First-principles data

We ran RPBE//r2SCAN+rVV10 on the reaction Ga(N2H4)* + N2H4(g) → Ga(N2H4)2* at a top Ga atom (originally bonded to 5 F) on fivefold site of GaF₃(011̄2) (A = 2.01 nm² per surface cell) (remark: not checked against measurements; a state may be metastable) and found that its reaction energy of the ligand's uptake is 0.00 eV.

We ran r2SCAN+rVV10 on the band of the O-H stretch of weakly hydrogen-bonded OH bonded to Si (the lower in wavenumber of 2 such; one mode per cell) at the reacting site before the step Mg-O-H* + Hf(NMe2)4 → Mg-O-Hf(NMe2)3* + HNMe2 (earlier: MgCp2 binds at O-H and loses Cp as CpH, then H2O replaces the grafted group's Cp with OH, releasing CpH) on α-cristobalite SiO₂(101) with a single-silanol density of 4.9 nm⁻² (A_cell = 1.6 nm²) (remark: other bonds also changed, which the equation doesn't show) and found that its mean length of the stretching bonds is 0.972 Å, its Cartesian force constant between the bond's two atoms (along the bond) is 45.8 eV/Å² and its hydrogen-bond length from H to O is 2.28 Å.